First-principles data

Crystal; Space group; Functional; Volume [Å³/atom]
Ca2PtAu; P4/mmm, No. 123; r2SCAN; 22.2